We ran r2SCAN+SOC on tetragonal Ti2Sn(001) surface in No. 139 (film 13.5 angstroms in thickness) and found that its density of states N(E) averaged over approximately E_F ± 0.2 eV is 1.577 states/eV per atom. We ran HSE06 on tetragonal BaPtGa3(100) surface in No. 107 (film 8.9 angstroms in thickness) (remark: doubtful) and found that its density of states N(E) averaged over approximately E_F ± 0.2 eV is 0.418 states/eV per atom. We ran r2SCAN+rVV10 on tetragonal Zr2Sn(100) surface in No. 129 (film 6.1 angstroms in thickness) and found that its density of states N(E) averaged over approximately E_F ± 0.2 eV is 1.254 states/eV per atom. When the (100) surface of Sr2Pd2Ag in P4/mbm (11.1 Å film) is calculated with PBEsol, the density of states N(E) averaged over approximately E_F ± 0.2 eV is 0.364 states/eV per atom. When a (100)-oriented film of HfTi2Al2 (approximately 7 Å thick, indexed in the ordered unit cell, with In on the outermost Al sites) is calculated with LDA, the density of states N(E) averaged over approximately E_F ± 0.2 eV is 1.230 states/eV per atom. When CrB-type VB is calculated with LDA, the density of states N(E) averaged over approximately E_F ± 0.2 eV is 0.292 states/eV per atom and the mean Fermi speed is 4.134 10⁵ m/s. When rhombohedral AgCu3Al3 in No. 160 is calculated with PBEsol, the density of states N(E) averaged over approximately E_F ± 0.2 eV is 0.305 states/eV per atom. We ran PBEsol on hexagonal YAuSi(10-10) surface in No. 189 (film 18.0 angstroms in thickness) and found that its density of states N(E) averaged over approximately E_F ± 0.2 eV is 0.310 states/eV per atom. We ran PBEsol on the (001) surface of Nb2Sn in I4/mmm (18.1 Å film) and found that its density of states N(E) averaged over approximately E_F ± 0.2 eV is 0.876 states/eV per atom. When tetragonal LaZnAs2(100) surface in No. 129 (film 6.1 angstroms in thickness) is calculated with r2SCAN, the density of states N(E) averaged over approximately E_F ± 0.2 eV is 0.371 states/eV per atom. When orthorhombic Co2PtNi4(010) surface in No. 44 (film 5.2 angstroms in thickness) is calculated with r2SCAN, the density of states N(E) averaged over approximately E_F ± 0.2 eV is 1.019 states/eV per atom, the spin polarisation in the vicinity of the Fermi level is -69.01 % and the maximum local spin moment is 2.123 Bohr magnetons. When a (001)-oriented film of SrIrIn2 (~8 Å thick) is calculated with rMS-RPBEl (remark: doubtful), the density of states N(E) averaged over approximately E_F ± 0.2 eV is 0.567 states/eV per atom.